According to r2SCAN-D4//ωB97X-D3(BJ), the gas-phase dissociation C6H5Cl → Ph + Cl (parent molecule: chlorobenzene) (remark: not checked against measurements) has a BDE at 0 K of 4.02 eV. At the r2SCAN+rVV10 level, the reaction Si-N + H2O → Si-OH + H-N of one molecule with one Si-N bond in Si36N22C28H54 model of a-SiCN:H at 39 at% H (at one 1.72 Å bond picked as typical, with the attacked Si bonded to 3 N and 1 C, and the leaving N to 1 H and 2 Si at angles of 118° and 128° to the bond, with the molecule beside it, before it reacts) (remark: the glass is a bond-switching model) shows a r(Si_attacked–N_leaving) of 1.72 Å, a d(Si–O) between the attacked atom and the O from the molecule of 5.67 Å, a distance d(O–H) between the molecule's O and the H being transferred of 0.97 Å and a d(N_leaving–H_transferred) of 4.90 Å. According to hybrid DFT (HSE06), polar orthorhombic (Pca21) Hf0.5Zr0.5O2 with La on 6.25% of the cation sites and P on 6.25% of the cation sites (stress-free, one quasi-random Hf14Zr14La2P2O64 cell) (remark: not checked against measurements; the polar phase is strongly distorted; a more distorted form of the stress-free polar phase is lower) has an a of 5.333 Å, a b-axis length of 5.085 Å and a cell parameter c of 5.123 Å. At the transition-state theory on rev-vdW-DF2//r2SCAN+rVV10 level, the reaction SiH4(g) → SiH3* + H* (dissociative adsorption) at the two atoms of one dimer (bare Si and bare Si) on otherwise Br-covered Si(001)-2×1 (2.36 nm² cell) (remark: r2SCAN+rVV10 missed its lab check on barriers) shows a lg(k/s⁻¹), adsorbed state → TS, at 800 °C of 11.1 and a lg(k/s⁻¹), adsorbed state → TS, at 1000 °C of 11.3. According to LAK on r2SCAN geometries, an In atom (bonded to 5 O; 3.76 Å from the defect) at an O vacancy holding one H (charge +1; as H on metal; the missing O was bonded to 1 In and 2 Zn; nearest metals Zn at 1.8 Å, In at 2.0 Å, Zn at 2.8 Å, Zn at 2.9 Å and Zn at 3.0 Å) in amorphous In-Ga-Zn oxide (In:Ga:Zn = 1:1:2) (remark: such values missed their lab check, which had only other elements; a learned potential made the glass) has a ¹¹⁵In quadrupolar coupling constant C_Q of 282 MHz. At the r2SCAN-D4//ωB97X-D3(BJ) level, the gas-phase electron–RuClBr2 collision process yielding the RuClBr⁺ fragment ion, a neutral Br atom and 2 free electrons (remark: not checked against measurements) shows a thermodynamic threshold (T = 0 K) of 11.59 eV. At the r2SCAN+rVV10 level, wurtzite AlN with Mg on 12.5% of the cation sites and W on 4.17% of the cation sites (stress-free, one quasi-random Al40Mg6W2N48 cell) shows a crystal volume per cation-sublattice site of 21.55 Å^3, a c/a ratio of 1.582 and an average internal cell parameter u, in units of c of 0.3851. According to rev-vdW-DF2, decomposition of adsorbed COH to adsorbed OH and adsorbed atomic carbon on Ni/Si-terminated NiSi(111) has a transition-state C–O bond length for the bond being broken of 1.87 Å, a magnitude of the imaginary vibrational wavenumber at the saddle point, slab kept rigid of 351 cm⁻¹, a net QTAIM charge on the adsorbate in the transition state of -2.06 e and a ZPE(TS) − ZPE(reactant state) of -0.02 eV. At the harmonic transition-state theory on optB88-vdW//rev-vdW-DF2 level, the reaction Al(CH3)3Cl* → Al(CH3)3* + Cl* on Al/Ir-terminated IrAl(110) (remark: the same calculation in rev-vdW-DF2 missed its lab check on barriers; further bonds break past the saddle) shows a log10 of the forward rate constant in s⁻¹ at 200 °C of 11.1, a log10 of the forward rate constant in s⁻¹ at 300 °C of 11.4 and a log10 of the forward rate constant in s⁻¹ at 400 °C of 11.6. According to HSE06 on r2SCAN+rVV10 geometries, a bilayer of α-In2Se3-type Ga2Se3 (fourfold side down) on α-In2Se3-type Ga2Se3 (fourfold side up) in AcBbA BaAcB stacking (sites lettered from the bottom, anions in capitals) (remark: not checked against measurements) has a valence-band maximum (VBM) aligned to the vacuum above the slab (at a fraction 0.32 of the Γ→M line) of -6.628 eV, a wavefunction weight on layer 1 from the bottom at the valence band edge E_v of 50 %, a wavefunction weight on layer 2 from the bottom at the valence band edge E_v of 50 %, a Γ-point CB edge position vs. top vacuum level of -4.961 eV, a share of the CBM partial charge density in layer 1 from the bottom of 50 % and a share of the CBM partial charge density in layer 2 from the bottom of 50 %. At the DFT (r2SCAN) level, an O atom (bonded to 2 In and 1 Ga; to 3 In and 1 Ga without the defect; 2.47 Å from the defect) at an O vacancy holding one H (charge +1; as H on metal; the missing O was bonded to 2 In and 1 Ga; nearest metals In at 2.1 Å, In at 2.4 Å, Zn at 2.6 Å, Ga at 2.7 Å and Zn at 3.1 Å) in amorphous In-Ga-Zn oxide (In:Ga:Zn = 2:1:1) (remark: such values missed their lab check; a learned potential made the glass) shows a nuclear quadrupole coupling constant C_Q of ¹⁷O of -4.35 MHz and an EFG asymmetry parameter η of 0.73. According to r2SCAN+rVV10, the etch step *HfF5 + *O + HF(g) + H2O(g) → *HfF5-F + *O-H + H2O(g) (HF splitting its H-F bond over HfF5 and O, with H2O as the proton's relay) on amorphous HfO2 surface with an F coverage of 6.7 nm⁻² (at a site where one Hf atom starts bonded to F at 1.89, F at 2.06, F at 2.09, F at 2.15, F at 2.16, O at 1.96 Å, 1.19 nm² cell) (remark: one patch of a glass that a learned potential made; one site of one small amorphous model; the saddle may be that of another motion; the surface is metastable, as it has a lower form) has a Bader charge of the reacting Hf at the TS of 2.86 e and a Bader charge of the reacting F at the TS of -0.77 e. According to scalar-relativistic Hartree-Fock, a free pair of neutral sodium and strontium atoms (collision: head-on, energy: CM frame, electronic state: lowest found) (remark: not checked against measurements) has a minimum internuclear distance at a collision energy of 1 eV of 2.802 Å, a minimum internuclear distance at a collision energy of 3 eV of 2.214 Å, a minimum internuclear distance at a collision energy of 10 eV of 1.674 Å, a minimum internuclear distance at a collision energy of 30 eV of 1.317 Å, a minimum internuclear distance at a collision energy of 100 eV of 0.957 Å and a minimum internuclear distance at a collision energy of 300 eV of 0.702 Å. According to B3LYP-D4/C-PCM with no outer waters, aqueous [Zn(NH3)3(OH)]⁺ (tetrahedral, singlet) has a r(O–H) for the most positive H of 0.967 Å, a ZPVE of 330.4 kJ mol⁻¹ and a coordination number of Zn of 4. At the r2SCAN+rVV10//rev-vdW-DF2 level, RuCl2(CO)3(ads) on RuAl(100) with Al termination (remark: the same calculation in rev-vdW-DF2 missed its lab check on binding energies; some starts fell apart, so it may be short-lived) shows a G_ads (harmonic), 10 Pa, 200 °C of -3.17 eV, a G_ads (harmonic), 10 Pa, 300 °C of -2.89 eV and a G_ads (harmonic), 10 Pa, 400 °C of -2.61 eV. According to hybrid DFT (HSE06), Gd,Ga-codoped polar orthorhombic (Pca2_1) Hf0.5Zr0.5O2 with Gd on 3.12% and Ga on 3.12% of the cation sites and compensating vacancies on 1.56% of the O sites (unstressed, one Hf15Zr15GdGaO63 special quasi-random structure, single-domain, long axis labelled 1, positive 3 along the polarization relative to the fluorite parent phase) (remark: not checked against measurements) has a piezoelectric tensor element e33 of -1.09 C/m2, a piezoelectric tensor element e31 of -1.64 C/m2, a piezoelectric tensor element e32 of -1.38 C/m2, a piezoelectric tensor element e15 of -0.22 C/m2 and a piezoelectric tensor element e24 of 0.64 C/m2.